Simulation summary

Mg₂PdSr (Cmcm, No. 63), r²SCAN geometry, a < c < b setting by HSE06 + Boltzmann transport with a constant mean free path (remark: the same calculation in r2SCAN missed its lab check; a component's sign depends on the scattering that is assumed; so anisotropic that a polycrystal's value can lie far from the mean) => initial slope dρ_H/dB of the ordinary Hall resistivity for B ∥ a at 295 K (negative if electron-like) -1.60 ×10⁻¹⁰ m³/C, ordinary Hall coefficient for B ∥ b and ω_cτ ≪ 1 at 295 K (R_H < 0 for electrons) -3.52 ×10⁻¹⁰ m³/C, ordinary Hall coefficient R_0 in the low-field limit (T = 295 K, H ∥ c, negative for electrons) -0.169 ×10⁻¹⁰ m³/C, low-field ordinary Hall constant at 295 K, averaged over field directions (positive if hole-like) -1.76 ×10⁻¹⁰ m³/C
CuAu-ordered Ga₀.₅Al₀.₅As, substitutional silver impurity at the gallium site (Ag_Ga), alloy with an ordered atomic arrangement by r2SCAN meta-GGA => minimum Ag–As interatomic distance in charge state 0 2.53 Å, distance of the Ag atom from the lattice site, charge 0 0.02 Å, minimum Ag–As interatomic distance in charge state -1 2.54 Å, distance of the Ag atom from the lattice site, charge -1 0.01 Å, minimum Ag–As interatomic distance in charge state -2 2.53 Å, distance of the Ag atom from the lattice site, charge -2 0.02 Å
InGaZnO₄ (indium gallium zinc oxide) (P2/m, No. 10), interstitial oxygen (Oᵢ), cation-ordered cell, M = 1 μB at charge +1, M = 0 μB at charge 0 by DD-r2SCAN (remark: such values missed their lab check) => vertical luminescence energy for conduction-band electron capture, initial defect charge +1 1.22 eV, vertical photoionization energy for hole emission from charge state +1 2.87 eV
(1̄11)-oriented monoclinic HfO₂ after surface hydroxylation (2.3 × 10¹⁴ terminal and 2.3 × 10¹⁴ bridging OH groups/cm²), O atom (bonded to C, and to Hf of the surface) of intact adsorbed benzaldehyde, coverage = 0.76/nm2 by HSE06 ΔSCF on r2SCAN+rVV10 geometries (remark: its lab check passed, but had no case like this) => O 1s core ionization energy (relative to the vacuum level of the surface with no adsorbate, calibrated using one experimental peak) 537.98 eV, O 1s CLS relative to the substrate component 2.78 eV
wurtzite AlN with Ca on 16.7% of the cation sites and Ti on 16.7% of the cation sites, (0001) film at +3% biaxial strain, one quasi-random Al32Ca8Ti8N48 cell, single domain by r2SCAN meta-GGA (remark: not checked against measurements) => e33 2.10 C m⁻², e31 -0.32 C m⁻², e15 -0.08 C m⁻², effective piezoelectric stress coefficient e31,f of a clamped film -1.48 C m⁻²
amorphous In-Ga-Zn oxide (In:Ga:Zn = 1:3:6), O atom (neighbours Zn at 1.85 Å (which has 3 O), Zn at 1.90 Å (4 O), Zn at 1.94 Å (4 O); 2.81 Å from the defect) at an O vacancy (charge 0; the missing O was bonded to 1 In, 1 Ga and 1 Zn; nearest metals Ga at 1.7 Å, In at 1.8 Å, Zn at 2.5 Å, Zn at 3.3 Å and Zn at 3.5 Å), 1 eV broadening, energy scale calibrated to ZnO's measured peak by r2SCAN with a full core hole (remark: such values missed their lab check; a learned potential made the glass) => O K-edge absorption onset at a cross section of 0.25 Mb 531.22 eV, O K-edge XAS intensity-weighted average energy (IWAE, 528–548 eV) 538.42 eV, energy position of peak 1 of 3 in the O K-edge X-ray absorption near-edge structure 534.7 eV, absorption peak position E_peak at the O K edge (peak 2 of 3) 542.6 eV, oxygen K-edge NEXAFS peak position (3rd peak out of 3) 546.4 eV
amorphous In-Ga-Zn oxide (In:Ga:Zn = 2:1:1), Ga atom (bonded to 4 O and 1 H; to 5 O without the defect; 1.71 Å from the defect) at interstitial H (charge -1; as H on metal; nearest metals Ga at 1.7 Å, Ga at 1.7 Å, Ga at 2.8 Å, Ga at 3.1 Å and Zn at 3.3 Å) by r2SCAN meta-GGA (remark: such values missed their lab check; a learned potential made the glass; usually not the lowest form at this charge) => ⁷¹Ga QCC (C_Q) 12.1 MHz, EFG asymmetry parameter η 0.63
reaction Ta(N(CH3)2)5(g) + 2 SiH3CH3(g) → TaSi2(s) + 5 HCN(g) + 9/2 H2(g) + 7 CH4(g) by ωB97M(2) with measured sublimation enthalpies and rev-vdW-DF2's formation energy of the solid (remark: the same calculation in ωB97M-V missed its lab check) => change in enthalpy on reaction, ΔH, at 298 K 3.31 eV
(0001)-oriented 4H-SiC with a single OH attached to every outermost silicon atom, Cl atom (bonded to Al; accepting an H bond from O) of intact adsorbed AlMe2Cl, coverage = 1.02/nm2 by PBEsol ΔSCF on r2SCAN+rVV10 geometries (remark: not checked against measurements; an idealized termination) => core-level Cl 2p3/2 binding-energy shift (relative to Cl bonded to Al in gaseous AlMe2Cl) -2.10 eV
a-SiO₂ (4.1 F/nm²), etch step (*O)2SiF2 + CF3(g) → (*O)SiF2(CF3) + *O• (CF3• breaking the Si-O back bond, from the Si side), 1.45 nm² cell, site where one silicon atom initially has bonds of 1.56 and 1.58 Å to fluorine and 1.60 and 1.61 Å to oxygen and loses the 1.61 Å bond by RPBE//r2SCAN+rVV10 (remark: r2SCAN+rVV10 missed its lab check on barriers; a lower path may exist; one patch of a glass that a learned potential made; one site of one small amorphous model; semilocal DFT tends to lower or remove radicals' barriers; the surface is metastable, as it has a lower form) => activation energy from the adsorbed state 2.73 eV, ΔE_TS vs. isolated reactants 2.87 eV, backward barrier -0.03 eV, overall energy barrier (largest rise from any state to a later one) 2.90 eV
the aqueous cleavage of the Si-Ge bond of Si(OSiH3)2(GeH3)-GeH3 (a cluster model of SiGe under its native oxide) by HF, 3 further explicit waters, etchant at 1 mol/L, associative path by ωB97M-V/SMD//B3LYP-D4 (remark: this method missed its lab check) => electronic complexation energy (reactant complex minus separated reactants) -28.0 kJ/mol, electronic energy change from the isolated reactants to the first TS (silicon–fluorine bond formation and 2 hydrogen transfers) -9.4 kJ/mol, first-intermediate (adduct) electronic energy relative to the free reactants -20.4 kJ/mol, ΔE(TS2, Si–Ge cleavage) relative to separated reactants 1.8 kJ/mol, electronic energy of the second intermediate (bond cleaved, new group on the central atom) relative to the separated reactants -21.9 kJ/mol, electronic energy of TS3 (H transfer) relative to the separated reactants -20.3 kJ/mol
Sr interstitial in hydrogenated amorphous silicon carbonitride (a-SiCN:H, 39 at.% H), charge 0 e, most stable site in each amorphous cell, cell-averaged by r2SCAN meta-GGA (remark: this method missed its lab check; the glass is a bond-switching model) => first-neighbour distance of the Sr atom 2.45 Å
the reaction WO(N(CH3)2)* → W(N(CH3)2)* + O* on W(110) by rev-vdW-DF2 (remark: this method missed its lab check) => transition-state energy relative to the adsorbed reactant 1.18 eV
dissociative electron ionisation of isolated CoF₂(OH) (products: CoF₂, OH⁺, 2 e⁻) by PBE0-D3(BJ)//ωB97X-D3(BJ) (remark: not checked against measurements) => 0 K thermochemical threshold energy 15.07 eV
β-Si₃N₄(0001) surface with 6.0 NH₂ groups and 6.0 NH groups per nm², etch step (*N)2(*NH)Si(OCH3) + H2O(g) → (*N)2Si(OCH3)(OH)···*NH2 (H2O adding across the Si-N back bond (to *NH)), simulation cell of 1.50 nm² by r2SCAN+rVV10 (remark: charges from the smooth valence density) => Bader charge of the reacting Si atom at the transition state 3.13 e, Bader charge of the reacting N atom at the transition state -1.93 e, Bader charge of the reacting O atom at the transition state -1.41 e, Bader charge of the reacting H atom at the transition state 0.58 e
Si (elemental silicon) (Fd3̄m, No. 227), V_Si at a 90° Shockley partial, Burgers vector 1/6⟨112⟩, line along ⟨110⟩, glide plane (111), core structure: glide set, with the double-period reconstruction, one defect per 15.4 Å of line by r2SCAN meta-GGA => relaxation volume Ω_rel in the bulk for charge state 0 -21.2 Å³
In-Ga-O in the amorphous phase (In:Ga at. ratio 3:1), O atom (bonded to 1 In and 2 Ga at 1.87 to 2.19 Å), quenched sample no. 3, free of defects by LAK on r2SCAN geometries (remark: such values missed their lab check; a learned potential made the glass) => ¹⁷O quadrupolar coupling constant C_Q -3.76 MHz
gaseous HfCpMe3, name: (cyclopentadienyl)trimethylhafnium by ωB97M-V//ωB97X-D3(BJ) (remark: not checked against measurements) => vertical ionization energy 9.05 eV, adiabatic ionization energy 8.40 eV
WS₂ (2H polytype, P63/mmc) containing 5.7×10²⁰ Ta atoms per cm³ on 3.12% of its W lattice sites, periodically doped bulk layered solid, neutral dopants, cell held at the pristine r2SCAN+rVV10 size and shape, no spin-orbit interaction by TASK on r2SCAN+rVV10 geometries (remark: not checked against measurements) => no. of itinerant holes per dopant atom 1
MoOF4 adsorbed on Mo(321) by optB88-vdW//rev-vdW-DF2 (remark: the same calculation in rev-vdW-DF2 missed its lab check on binding energies; some starts fell apart, so it may be short-lived) => harmonic free energy of adsorption at 10 Pa and 200 °C -3.10 eV, harmonic free energy of adsorption at 10 Pa and 300 °C -2.83 eV, harmonic free energy of adsorption at 10 Pa and 400 °C -2.56 eV
CInTi₂ MAX phase by RPBE (remark: not checked against measurements) => areal ballistic conductance for transport normal to the (0001) plane 0.144 ×10¹⁵ S/m², areal ballistic conductance for transport normal to the (101̄0) plane 0.448 ×10¹⁵ S/m², areal ballistic conductance for transport normal to the (112̄0) plane 0.420 ×10¹⁵ S/m², areal ballistic conductance for transport normal to the (101̄1) plane 0.442 ×10¹⁵ S/m², orientation-averaged ballistic conductance per unit area 0.363 ×10¹⁵ S/m²
the reaction CHNH2* → CHNH* + H* on Ni-terminated δ-Ni2Si(100) (axes b < a < c) by rev-vdW-DF2 => N-H bond length in the transition state (breaking bond) 1.37 Å, rigid-slab imaginary frequency at the first-order saddle point, given as a positive number 1209 cm⁻¹, transition-state net Bader charge of the adsorbate -0.18 e, ZPE correction to E_a,fwd -0.19 eV
O⁻ + SeOBr⁺ ion-pair channel of gas-phase SeO₂Br under electron impact by PBE0-D3(BJ)//ωB97X-D3(BJ) (remark: not checked against measurements) => 0 K thermochemical threshold energy 10.51 eV
reaction of adsorbed SiN(CH₃)₂ with adsorbed H to give adsorbed HN(CH₃)₂ and adsorbed Si on the (100) surface of CoSi terminated by both Co and Si by harmonic transition-state theory on optB88-vdW//rev-vdW-DF2 (remark: the same calculation in rev-vdW-DF2 missed its lab check on barriers; the saddle is only one stage's, and another may be higher; DFT didn't follow the whole path) => log10 of the forward rate constant in site⁻¹ s⁻¹ at 200 °C and unit coverages 5.9, log10 of the forward rate constant in site⁻¹ s⁻¹ at 300 °C and unit coverages 7.3, log10 of the forward rate constant in site⁻¹ s⁻¹ at 400 °C and unit coverages 8.3, log10 of the reverse reaction rate per site in s⁻¹ at unit coverages and 300 °C 5.0